An In atom (with a share of the trapped electrons; neighbours O at 2.13, 2.18, 2.22 and 2.23 Å; nearest metal Ga at 2.63 Å; 2.56 Å from the defect) at interstitial H (charge -1; as a hydroxyl; nearest metals Zn at 2.3 Å, Ga at 2.3 Å, In at 2.6 Å, Ga at 2.7 Å and Ga at 3.2 Å) in a-InGaZnO4 was studied in r2SCAN meta-GGA (remark: not checked against measurements; a learned potential made the glass; it may ionize in a larger cell; metals trap two of the electrons, and in HSE06 such forms are almost never as stable as charge +1; includes a lasting rearrangement of the glass; without the cell's charged background, about 0.2 eV higher per unit of positive charge; with the core hole its sign may differ), where its initial-state chemical shift of the In 1s binding energy from its mean in the defect-free film equals 0.04 eV and its In 1s binding energy shift in the initial-state approximation, relative to the same atom without the defect equals 0.03 eV.